Si(110), with one H on each top Si atom, etch step Br2(g) → Br (held as an anion, near the surface but with no covalent bond to it) + Br (on a further Si and its neighbour Si), with the surface's Si-Si parted (the first reaction of Br2 near the Si-Si chain bond of (*Si)(*SiH)2SiBr), 1.25 nm² cell | RPBE//r²SCAN+rVV10 (remark: not checked against measurements) | reactant adsorption energy (negative if bound) -0.01 eV | relative energy of the product (separated reactants = 0) 1.01 eV
α-cristobalite SiO₂(101) surface with 4.9 single silanol groups/nm², reaction Zr-O-H* + ZrCl4 → Zr-O-ZrCl3* + HCl (next cycle's ligand exchange; following O-H* + ZrCl4 → O-ZrCl3* + HCl and then O-ZrCl3* + H2O → O-ZrCl2(OH)* + HCl and then O-ZrCl2(OH)* + H2O → O-ZrCl(OH)2* + HCl and then O-ZrCl(OH)2* + H2O → O-Zr(OH)3* + HCl; the grafted Zr is bonded to one O and one OH of the surface), 1.63 nm² cell | RPBE//r²SCAN+rVV10 (remark: not checked against measurements) | reactant adsorption energy (negative if bound) -0.30 eV | E_rxn (non-interacting reactants to non-interacting products) 0.19 eV | overall reaction energy at the most favourable site found (isolated reactants → isolated products) -0.06 eV | net energy change for adsorption plus surface reaction, starting from separated reactants and excluding product desorption 0.41 eV | ΔE_des (gaseous product) -0.22 eV
H-terminated Ge(100)-(2×1) (one H per dimer atom), etch step (*Ge)2(*GeH)Ge• + CF3I(g) → (*Ge)2(*GeH)GeI + CF3(g) (the dangling bond taking I from CF3I), 1.28 nm² cell | r²SCAN+rVV10 (remark: not checked against measurements) | reactant adsorption energy (negative if bound) -0.49 eV | E_rxn (non-interacting products minus non-interacting reactants) -0.43 eV | energy of reaction from infinitely separated reactants to surface-bound products prior to desorption -0.56 eV | E_des of the gaseous product 0.13 eV